Calculated properties

When silicon on the gallium site complexed with a gallium-site vacancy in zinc-blende GaAs (charge -2, Cs symmetry) is calculated with r²SCAN, the average Si–As bond length (4 bonds of the defect Si, 64-site supercell, single k-point) is 2.398 Å and the total spin moment m<sub>spin</sub> is 0 Bohr magnetons.